Simulation summary

DFT-PBE run on LaNdCuO4 in I4mm, -2.4% uniaxial strain along [110], other dimensions held (remark: doubtful) finished: density of states within about 0.2 eV of the Fermi level = 0.497 states/eV per atom, spin polarisation near the Fermi level = 83.67 %, energy relative to the unstrained cell = -4.238 meV/atom
PET-OMat-S (machine-learned potential) run on Pt2PdNiSi4 in Pm, +2% biaxial (001) strain at constant perpendicular cell length finished: energy relative to the unstrained cell = 12.36 meV/atom, mean in-plane stress, positive in tension = 6.537 GPa
AM05 run on L12 MnPt3 finished: net moment = 1.06 μB/atom; vs measured: saturation moment per atom = 1.03 μB (Cu3Au type, 77 K)
WC run on Y2GeSiO7 in Cm, biaxial ε_∥ = -1%, (001) plane finished: calculated smallest direct gap = 4.547 eV
MACE-MPA-0 (machine-learned potential) run on VAlO3 in R32, +2% uniaxial strain along [11-20] finished: volume = 9.7 Å³/atom
DFT (LDA) run on ordered Ba0.5Ca0.5F2 in P4/mmm, +3% biaxial (001) strain at constant perpendicular cell length (remark: doubtful) finished: hole mass (harmonic mean over directions) = 2.422 m_e
GFN1-xTB (tight binding) run on WTi3CN3 in P3m1, +1% uniaxial deformation along [11-20] finished: volume = 9.7 Å³/atom
DFT (LDA) run on Pt4PdNi3Si8 in Pm, -2.4% biaxial strain in the (001) plane, other dimensions held finished: density of states within about 0.4 eV of the Fermi level = 0.248 states/eV per atom, energy relative to the unstrained cell = 23.48 meV/atom, mean in-plane stress, positive in tension = -12.19 GPa